Calculated properties

At the DFT-r2SCAN level, GeO6ThTi (Cm) shows a calculated E_g of 3.73 eV.